DFT results

When tetragonal Cd1 Ge1 Hg1 Se4 [I4̄] is calculated with r2SCAN+rVV10, the shortest Ge–Se distance is 2.37 Å, the shortest Cd–Se distance is 2.65 Å and the shortest Hg–Se distance is 2.69 Å. When rhombohedral ordered Cs₀.₅K₀.₅VCl₄ [R3̄] is calculated with r2SCAN+U+rVV10, the shortest V–Cl distance is 2.23 Å, the shortest K–Cl distance is 3.12 Å and the shortest Cs–Cl distance is 3.58 Å. When monoclinic Ba1 Mn1 Se3 [P2₁/m] is calculated with r2SCAN+rVV10, the 5p orbital population per Ba atom (occupied states) is 6.0, the occupied Ba 5p band center relative to the Fermi level is -13.03 eV, the 3d orbital population per Mn atom (occupied states) is 5.4, the occupied Mn 3d band center relative to the Fermi level is -3.17 eV, the 4p orbital population per Se atom (occupied states) is 4.8 and the occupied Se 4p band center relative to the Fermi level is -2.57 eV. When C6H8Br2O2S [P-1] is calculated with r2SCAN+rVV10, the VB1–VB2 splitting is 0.01 eV.